First-principles data

rev-vdW-DF2 predicts that the band of the Mo-O stretch of O bonded to Hf and Mo (the higher in wavenumber of 2 such; one mode per cell) at the reacting site after the step MoO2Cl2 → MoO2Cl* + Cl* on bare m-HfO2(-111) (lateral cell size 1.3 nm²) (remark: not checked against measurements; the product may have lower forms) has a surface-normal component of the infrared intensity per cell of 8.1 km/mol.
GGA-PBEsol gives the band of the Si-N stretch of NH2 bonded to Mo and Si (mixed with the motion of the slab's own bonds; one mode per cell) at the reacting site after the step Mo(CO)6 → Mo(CO)5* + CO on β-Si3N4(0001) with 6.0 NH2 and 6.0 NH per nm² (1.5 nm² cell) (remark: not checked against measurements; the product may have lower forms) a surface-normal component of the infrared intensity per cell of 61 km/mol.
rev-vdW-DF2 gives the band of the symmetric C-H stretch of CH2 bonded to two C (one mode per cell) at the reacting site after the step O-H* + Si(nPr)(OMe)3 → O-Si(nPr)(OMe)2* + MeOH on (101)-oriented alpha-cristobalite SiO2 with 4.9 Q3 Si-OH surface sites per nm² (lateral cell size 1.6 nm²) (remark: not checked against measurements; the product may have lower forms) a surface-normal component of the infrared intensity per cell of 8.3 km/mol.
GGA-PBEsol predicts that the band of the Ge-H stretch of GeH bonded to Ge and two Si (one mode per cell) at the reacting site after the step SiH4(g) → SiH3* + H* (at two bonded surface atoms (bare Ge and bare Ge)) on otherwise H-covered Si(110) (1.3 nm² cell) (remark: not checked against measurements; the product may have lower forms) has a surface-normal component of the infrared intensity per cell of 9.5 km/mol.